DFT results

We ran PBEsol+DMFT on intermetallic AlCrRh₄Ga₂ (P4/mmm, No. 123) and found that its largest local d moment surviving at long times in the paramagnet is 3.571 μ_B and its maximum equal-time d-shell moment is 3.782 μ_B.

When VNb₂S₂Se₄ (P3m1, No. 156) is calculated with PBEsol+DMFT, the largest local d moment surviving at long times in the paramagnet is 0.621 μ_B, the maximum equal-time d-shell moment is 1.867 μ_B and the mass enhancement factor is 1.339.

When intermetallic Co₄AgTi₅ (P4/mmm, No. 123) is calculated with PBEsol+DMFT, the largest local d moment surviving at long times in the paramagnet is 0.431 μ_B, the maximum equal-time d-shell moment is 1.687 μ_B and the mass enhancement factor is 1.526.

When BaNiCu2 (R-3m) is calculated with PBEsol+DMFT, the largest local d moment surviving at long times in the paramagnet is 0.121 μ_B, the maximum equal-time d-shell moment is 0.942 μ_B and the mass enhancement factor is 1.296.

We ran PBEsol+DMFT on CuO2F (C2221) (-3% biaxial strain in the (001) plane, other dimensions held) and found that its largest local d moment surviving at long times in the paramagnet is 0.108 μ_B, its maximum equal-time d-shell moment is 0.920 μ_B and its mass enhancement factor is 1.450.

When intermetallic ScNb₂Al₄ (I4/mmm, No. 139) is calculated with PBEsol+DMFT, the largest local d moment surviving at long times in the paramagnet is 0.041 μ_B, the maximum equal-time d-shell moment is 1.753 μ_B and the mass enhancement factor is 1.063.

When the strontium copper oxide SrCu₂O₃ (Cmmm, No. 65) (-1.5% uniaxial strain along [001]) is calculated with PBEsol+DMFT, the largest local d moment surviving at long times in the paramagnet is 0.797 μ_B and the maximum equal-time d-shell moment is 0.921 μ_B.

When the magnesium cobalt palladium boride MgCoPd₂B (P4/mmm, No. 123) is calculated with PBEsol+DMFT, the largest local d moment surviving at long times in the paramagnet is 0.483 μ_B, the maximum equal-time d-shell moment is 1.417 μ_B and the mass enhancement factor is 2.142.

When the cobalt germanide Co₃Ge₂ (P4/mmm, No. 123) is calculated with PBEsol+DMFT, the largest local d moment surviving at long times in the paramagnet is 1.665 μ_B and the maximum equal-time d-shell moment is 1.886 μ_B.

When intermetallic W₄AgRhAl₆ (P-3m1, No. 164) is calculated with PBEsol+DMFT, the largest local d moment surviving at long times in the paramagnet is 0.032 μ_B, the maximum equal-time d-shell moment is 1.105 μ_B and the mass enhancement factor is 1.008.

When intermetallic MoNi₄ (R-3m, No. 166) (on the lattice of MoPd4) is calculated with PBEsol+DMFT, the largest local d moment surviving at long times in the paramagnet is 0.593 μ_B, the maximum equal-time d-shell moment is 1.817 μ_B and the mass enhancement factor is 2.825.

When BaCrSe3 (Pm-3m) is calculated with PBEsol+DMFT (remark: not the ground state), the largest local d moment surviving at long times in the paramagnet is 3.082 μ_B and the maximum equal-time d-shell moment is 3.340 μ_B.

We ran PBEsol+DMFT on the lanthanum manganese indium boride LaMn₂In₂B (P4/mmm, No. 123) (on the lattice of LaRu2In2B) and found that its largest local d moment surviving at long times in the paramagnet is 2.553 μ_B and its maximum equal-time d-shell moment is 2.996 μ_B.

We ran PBEsol+DMFT on the magnesium vanadium boride MgV₂B₆ (P6/mmm, No. 191) and found that its largest local d moment surviving at long times in the paramagnet is 0.135 μ_B, its maximum equal-time d-shell moment is 1.789 μ_B and its mass enhancement factor is 1.201.

When intermetallic Ta₇Co (Im-3m, No. 229) (on the lattice of V7Co) is calculated with PBEsol+DMFT, the largest local d moment surviving at long times in the paramagnet is 0.113 μ_B, the maximum equal-time d-shell moment is 1.426 μ_B and the mass enhancement factor is 1.038.

We ran PBEsol+DMFT on intermetallic FeIr₄In₃ (P4/mmm, No. 123) (-2.4% biaxial strain in the (001) plane) and found that its largest local d moment surviving at long times in the paramagnet is 2.815 μ_B and its maximum equal-time d-shell moment is 2.985 μ_B.

We ran PBEsol+DMFT on Ti5W3C2N2 (C2) and found that its largest local d moment surviving at long times in the paramagnet is 0.128 μ_B, its maximum equal-time d-shell moment is 1.565 μ_B and its mass enhancement factor is 1.140.

When intermetallic MnPb₄ (Fmmm, No. 69) (-2% biaxial strain in the (001) plane) is calculated with PBEsol+DMFT (remark: not the ground state), the largest local d moment surviving at long times in the paramagnet is 3.496 μ_B and the maximum equal-time d-shell moment is 3.635 μ_B.

When PdNi₂Co₃FeMn (P-1, No. 2) is calculated with PBEsol+DMFT, the largest local d moment surviving at long times in the paramagnet is 3.486 μ_B and the maximum equal-time d-shell moment is 3.650 μ_B.

We ran PBEsol+DMFT on NbMoCo8Al2 (P3m1) and found that its largest local d moment surviving at long times in the paramagnet is 0.381 μ_B, its maximum equal-time d-shell moment is 1.796 μ_B and its mass enhancement factor is 1.501.

When intermetallic V₆NiGa (Pm-3, No. 200) is calculated with PBEsol+DMFT, the largest local d moment surviving at long times in the paramagnet is 0.401 μ_B, the maximum equal-time d-shell moment is 1.927 μ_B and the mass enhancement factor is 1.433.

We ran PBEsol+DMFT on Fe₆SiC₂F₆ (P-31m, No. 162) and found that its largest local d moment surviving at long times in the paramagnet is 2.994 μ_B and its maximum equal-time d-shell moment is 3.202 μ_B.

When intermetallic MnAu₅ (Amm2, No. 38) is calculated with PBEsol+DMFT (remark: doubtful: differences from other cells or methods may come from unequal k-meshes, smearings or other settings), the largest local d moment surviving at long times in the paramagnet is 3.885 μ_B and the maximum equal-time d-shell moment is 3.967 μ_B.

We ran PBEsol+DMFT on intermetallic NiFe (Pm-3m, No. 221) and found that its largest local d moment surviving at long times in the paramagnet is 2.522 μ_B and its maximum equal-time d-shell moment is 2.733 μ_B.

When Cr3NbV2N6 (P3m1) is calculated with PBEsol+DMFT, the largest local d moment surviving at long times in the paramagnet is 2.212 μ_B and the maximum equal-time d-shell moment is 2.658 μ_B.

We ran PBEsol+DMFT on Mn2CrPd6 (Fmmm) and found that its largest local d moment surviving at long times in the paramagnet is 4.080 μ_B and its maximum equal-time d-shell moment is 4.206 μ_B.

We ran PBEsol+DMFT on intermetallic NbMoCo₁₀ (R-3, No. 148) and found that its largest local d moment surviving at long times in the paramagnet is 0.436 μ_B, its maximum equal-time d-shell moment is 1.765 μ_B and its mass enhancement factor is 1.673.

When intermetallic Y₂ScFe₉ (R-3m, No. 166) is calculated with PBEsol+DMFT, the largest local d moment surviving at long times in the paramagnet is 1.606 μ_B, the maximum equal-time d-shell moment is 2.291 μ_B and the mass enhancement factor is 3.338.

When Zr6NiGe2 (P-62m) is calculated with PBEsol+DMFT, the largest local d moment surviving at long times in the paramagnet is 0.047 μ_B, the maximum equal-time d-shell moment is 1.073 μ_B and the mass enhancement factor is 1.017.

When ordered Ba₀.₅Sr₀.₅FeO₃ (P4/mmm, No. 123) (+6.75% shear strain between [001] and [100]) is calculated with PBEsol+DMFT, the largest local d moment surviving at long times in the paramagnet is 3.759 μ_B and the maximum equal-time d-shell moment is 3.920 μ_B.

When intermetallic Ru₂Co₄Cu (R3m, No. 160) is calculated with PBEsol+DMFT, the largest local d moment surviving at long times in the paramagnet is 0.869 μ_B, the maximum equal-time d-shell moment is 1.650 μ_B and the mass enhancement factor is 1.952.

We ran PBEsol+DMFT on intermetallic Zr₂TiCu₃ (P4/mmm, No. 123) and found that its largest local d moment surviving at long times in the paramagnet is 0.458 μ_B, its maximum equal-time d-shell moment is 1.711 μ_B and its mass enhancement factor is 1.141.